Computed values

Compound & Case & Theory & Remark & Result \\
\hline
a-InGaZnO₄ obtained at a quenching rate of 270 K ps⁻¹ & In atom (bonded to 6 O; to 5 O without the defect; 3.96 Å from the defect) at interstitial H (charge +1; as a hydroxyl; nearest metals Ga at 2.4 Å, Zn at 2.6 Å, Ga at 2.6 Å, In at 2.7 Å and In at 2.7 Å) & r2SCAN meta-GGA & not checked against measurements; a learned potential made the glass; without the cell's charged background, about 0.2 eV higher per unit of positive charge; with the core hole its sign may differ & initial-state In 1s binding-energy shift (relative to its element's mean in the defect-free film) -0.34 eV; initial-state In 1s binding-energy shift (relative to the same atom without the defect) -0.41 eV \\
amorphous multicomponent oxide with In, Ga and Zn cations in a mole ratio of 1:1:4 & In atom (bonded to 6 O; 2.57 Å from the defect) at interstitial H (charge +1; as a hydroxyl; nearest metals Zn at 2.3 Å, Zn at 2.5 Å, Zn at 2.5 Å, In at 2.6 Å and Ga at 2.7 Å) & r2SCAN meta-GGA & not checked against measurements; a learned potential made the glass; without the cell's charged background, about 0.2 eV higher per unit of positive charge; with the core hole its sign may differ & initial-state In 1s binding-energy shift (relative to its element's mean in the defect-free film) 0.37 eV; initial-state In 1s binding-energy shift (relative to the same atom without the defect) 0.10 eV \\
amorphous In2O3 & In atom (neighbours O at 2.08, 2.16, 2.21, 2.21, 2.23 and 2.27 Å; nearest metal In at 3.23 Å), defect-free, quenched sample 2 & r2SCAN meta-GGA & not checked against measurements; a learned potential made the glass & initial-state In 1s binding-energy shift (relative to its element's mean in the defect-free film) -0.06 eV \\
amorphous indium zinc oxide with an atomic In:Zn ratio of 1:1 & In atom (neighbours O at 2.07, 2.08, 2.12, 2.18 and 2.30 Å; nearest metal Zn at 3.04 Å), defect-free, quenched sample 4 & r2SCAN meta-GGA & not checked against measurements; a learned potential made the glass & initial-state In 1s binding-energy shift (relative to its element's mean in the defect-free film) 0.04 eV \\
amorphous multicomponent oxide with In, Ga and Zn cations in a mole ratio of 4:1:1 & In atom (bonded to 5 O and 1 H; to 6 O without the defect; 1.93 Å from the defect) at an O vacancy holding one H (charge -1; as H on metal; the missing O was bonded to 2 In and 2 Ga; nearest metals Ga at 1.8 Å, Ga at 2.2 Å, In at 2.3 Å, In at 2.3 Å and Ga at 3.4 Å) & r2SCAN meta-GGA & not checked against measurements; a learned potential made the glass; the structure isn't a minimum in HSE06; it may ionize in a larger cell; metals trap two of the electrons, and in HSE06 such forms are almost never as stable as charge +1; without the cell's charged background, about 0.2 eV higher per unit of positive charge; with the core hole its sign may differ & initial-state In 1s binding-energy shift (relative to its element's mean in the defect-free film) -0.10 eV; initial-state In 1s binding-energy shift (relative to the same atom without the defect) 0.23 eV \\
amorphous multicomponent oxide with In, Ga and Zn cations in a mole ratio of 4:2:3 & In atom (with a share of the trapped electrons; neighbours O at 2.04, 2.13, 2.21 and 2.25 Å; nearest metal In at 2.81 Å; 2.24 Å from the defect) at an O vacancy (charge 0; the missing O was bonded to 4 In; nearest metals In at 2.2 Å, In at 2.2 Å, In at 2.4 Å, In at 2.4 Å and In at 3.1 Å) & r2SCAN meta-GGA & not checked against measurements; a learned potential made the glass; with the core hole its sign may differ & initial-state In 1s binding-energy shift (relative to its element's mean in the defect-free film) 0.25 eV; initial-state In 1s binding-energy shift (relative to the same atom without the defect) 0.49 eV \\
amorphous multicomponent oxide with In, Ga and Zn cations in a mole ratio of 5:1:6 & In atom (bonded to 5 O; 2.73 Å from the defect) at interstitial H (charge -1; as H on metal; nearest metals Zn at 1.6 Å, Zn at 1.7 Å, In at 2.7 Å, In at 3.4 Å and Ga at 3.6 Å) & r2SCAN meta-GGA & not checked against measurements; a learned potential made the glass; usually not the lowest form at this charge; includes a lasting rearrangement of the glass; without the cell's charged background, about 0.2 eV higher per unit of positive charge; with the core hole its sign may differ & initial-state In 1s binding-energy shift (relative to its element's mean in the defect-free film) -0.29 eV; initial-state In 1s binding-energy shift (relative to the same atom without the defect) -0.34 eV \\
amorphous multicomponent oxide with In, Ga and Zn cations in a mole ratio of 3:1:2 & In atom (bonded to 5 O; 3.95 Å from the defect) at an O vacancy (charge +2; the missing O was bonded to 3 In and 1 Zn; nearest metals Zn at 1.9 Å, In at 2.3 Å, In at 2.4 Å, In at 2.6 Å and In at 3.4 Å) & r2SCAN meta-GGA & not checked against measurements; a learned potential made the glass; includes a lasting rearrangement of the glass; without the cell's charged background, about 0.2 eV higher per unit of positive charge; with the core hole its sign may differ & initial-state In 1s binding-energy shift (relative to its element's mean in the defect-free film) 0.41 eV; initial-state In 1s binding-energy shift (relative to the same atom without the defect) -0.12 eV \\
amorphous indium gallium oxide with an atomic In:Ga ratio of 3:1 & In atom (bonded to 5 O; 3.06 Å from the defect) at an O vacancy holding two H (charge 0; as two H on metals; the missing O was bonded to 1 In and 2 Ga; nearest metals Ga at 1.8 Å, In at 2.2 Å, Ga at 2.5 Å, Ga at 2.9 Å and Ga at 3.5 Å) & r2SCAN meta-GGA & not checked against measurements; a learned potential made the glass; with the core hole its sign may differ & initial-state In 1s binding-energy shift (relative to its element's mean in the defect-free film) -0.37 eV; initial-state In 1s binding-energy shift (relative to the same atom without the defect) -0.18 eV \\
amorphous multicomponent oxide with In, Ga and Zn cations in a mole ratio of 2:1:1 & In atom (bonded to 5 O and 1 H; to 6 O without the defect; 2.24 Å from the defect) at an O vacancy holding two H (charge +2; as one H on metal and a hydroxyl; the missing O was bonded to 2 In and 2 Zn; nearest metals Zn at 1.9 Å, In at 2.2 Å, In at 2.2 Å, Zn at 2.6 Å and Zn at 3.5 Å) & r2SCAN meta-GGA & not checked against measurements; a learned potential made the glass; without the cell's charged background, about 0.2 eV higher per unit of positive charge; with the core hole its sign may differ & initial-state In 1s binding-energy shift (relative to its element's mean in the defect-free film) 0.66 eV; initial-state In 1s binding-energy shift (relative to the same atom without the defect) 0.59 eV \\
amorphous multicomponent oxide with In, Ga and Zn cations in a mole ratio of 1:1:2 & In atom (bonded to 5 O; 3.35 Å from the defect) at an O vacancy (charge +2; the missing O was bonded to 2 Ga and 1 Zn; nearest metals Ga at 1.7 Å, Zn at 1.9 Å, Ga at 1.9 Å, Zn at 3.3 Å and In at 3.3 Å) & r2SCAN meta-GGA & not checked against measurements; a learned potential made the glass; the structure isn't a minimum in HSE06; includes a lasting rearrangement of the glass; without the cell's charged background, about 0.2 eV higher per unit of positive charge; with the core hole its sign may differ & initial-state In 1s binding-energy shift (relative to its element's mean in the defect-free film) 0.06 eV; initial-state In 1s binding-energy shift (relative to the same atom without the defect) 0.02 eV \\
amorphous indium zinc oxide with an atomic In:Zn ratio of 1:3 & In atom (with a share of the trapped electrons; neighbours O at 2.17, 2.18, 2.18 and 2.28 Å; nearest metal Zn at 2.86 Å; 1.93 Å from the defect) at an O vacancy (charge 0; the missing O was bonded to 2 In and 2 Zn; nearest metals Zn at 1.6 Å, Zn at 1.8 Å, In at 1.9 Å, In at 2.8 Å and Zn at 2.9 Å) & r2SCAN meta-GGA & not checked against measurements; a learned potential made the glass; with the core hole its sign may differ & initial-state In 1s binding-energy shift (relative to its element's mean in the defect-free film) 0.57 eV; initial-state In 1s binding-energy shift (relative to the same atom without the defect) 0.35 eV \\
amorphous multicomponent oxide with In, Ga and Zn cations in a mole ratio of 5:1:3 & In atom (bonded to 6 O; 2.58 Å from the defect) at an O vacancy (charge +2; the missing O was bonded to 1 In, 1 Ga and 2 Zn; nearest metals Zn at 2.0 Å, Zn at 2.3 Å, In at 2.6 Å, Ga at 2.9 Å and Ga at 3.2 Å) & r2SCAN meta-GGA & not checked against measurements; a learned potential made the glass; includes a lasting rearrangement of the glass; without the cell's charged background, about 0.2 eV higher per unit of positive charge; with the core hole its sign may differ & initial-state In 1s binding-energy shift (relative to its element's mean in the defect-free film) -0.15 eV; initial-state In 1s binding-energy shift (relative to the same atom without the defect) 0.20 eV \\